Calculated properties

crystal  symmetry  system  experiment  method  remark  result
Nb2Pd  #69  -  -  rVV10  -  E_f -0.23 eV atom⁻¹
Ba2InO3Br  #129  -  -  optB88-vdW  -  orientationally averaged effective hole mass (harmonic average) 0.907 m0
SnAt2  #166  -  -  rVV10  without LO-TO splitting  highest Γ-point phonon frequency 129 1/cm
TiNi3Ge2  #194  -  -  DFT (LDA)  doubtful: it includes the strain energy of another functional's geometry  E_f -0.52 eV atom⁻¹
Zr4PdPt3Ge4  #6  -  -  DFT-r2SCAN  -  589 nm reflectivity 51.13 %; optical constant n at 589 nm 3.749; Im(ñ) at 589 nm 2.852; optical constant n at 193 nm 1.959; Im(ñ) at 193 nm 2.157
AlYAg2  #225  -  -  DFT-PBEsol  -  bulk modulus B0 95 GPa
CsZnAlP2  C2/m  -  -  PET-MAD-S 1.6 (machine-learned potential)  doubtful: the cell is unstable against strain in DFT  bulk modulus B0 34 GPa
Co5GaC2  Immm  +0.5% biaxial strain in the (001) plane  -  DFT-HSE06  -  computed band gap 0.00 eV
K3NbO8  I-42m  -  -  MACE-MPA-0 (machine-learned potential)  -  V/N 16.3 Å³ per atom
In4NSb3  #160  -  -  DFT-PBEsol  -  V/N 29.5 Å³ per atom
In4SiS3  #13  -  -  DFT-HSE06  -  computed band gap 0.00 eV
NbWC2  #25  -  -  rev-vdW-DF2  -  computed band gap 0.00 eV
MgZn4S3Se2  R3m  -  -  DFT (LDA)  doubtful: it includes the strain energy of another functional's geometry  E_f -0.87 eV atom⁻¹
Ta5W2  #166  -  -  PET-MAD-S 1.6 (machine-learned potential)  -  V/N 17.4 Å³ per atom
CoPt  #164  same cell size and shape as CoNi  unstrained CoPt (CuAu type, P4/mmm): saturation moment per atom 1 μB (0 K, ordered state)  DFT-PBEsol  -  net spin moment 0.93 Bohr magnetons per atom
MnFeCo3Ni3  P4mm  +3.6% biaxial strain in the (001) plane  -  DFT (LDA)  -  DOS near EF (about ±0.2 eV) 1.344 states/eV per atom; spin polarisation of the electronic states near the Fermi level 6.70 %; maximum site-projected spin moment 2.562 μ_B
BaCo6As2  #123  -  -  DFT-PBEsol  -  E_f -0.26 eV atom⁻¹
C5FeS5  #15  at a pressure of 4 GPa  -  r2SCAN+rVV10  without LO-TO splitting  highest Γ-point phonon frequency 1435 1/cm
AgInSn  F-43m  -  -  WC  -  E_f 0.13 eV atom⁻¹
Mg2Ni3As  #166  -  -  DFT (LDA)  -  DOS near EF (about ±0.2 eV) 0.522 states/eV per atom
MgCuGaTe3  #8  -  -  PET-OMat-S+D3(BJ) (machine-learned potential)  -  Voigt–Reuss–Hill shear modulus 17.41 GPa; Young's modulus E in the Hill approximation 46.57 GPa; Hill-averaged Poisson ratio 0.337; vL (polycrystal) 3.701 km s⁻¹; vt (polycrystal) 1.834 km s⁻¹; θD from the mean sound velocity 199.7 K
CoIrGe2  #4  under uniaxial strain of +1.6% in the [001] direction  -  DFT-r2SCAN  -  V/N 13.8 Å³ per atom
MoPt2Se3Te3  #156  -  -  DFT (LDA)  -  V/N 22.3 Å³ per atom
Co2Cu3Pt3  Pm  -  -  TASK  -  DOS near EF (about ±0.2 eV) 0.642 states/eV per atom; spin polarisation of the electronic states near the Fermi level -53.72 %; maximum site-projected spin moment 2.203 μ_B